{"compound": "Cu₆TaVSe₈", "space_group": "P-4m2, no. 115", "method": "HSE06", "theoretical SOC-corrected band gap [eV]": 1.80}
{"compound": "La₅Ir₂AgIn₂", "space_group": "P4/mbm, no. 127", "method": "r2SCAN", "theoretical SOC-corrected band gap [eV]": 0.00}
{"compound": "CsCoOsP₂", "space_group": "I-4m2, no. 119", "method": "HSE06", "theoretical SOC-corrected band gap [eV]": 0.00}
{"compound": "BaAu₂SiTe₄", "space_group": "I-42m, no. 121", "method": "r2SCAN+rVV10", "theoretical SOC-corrected band gap [eV]": 0.00}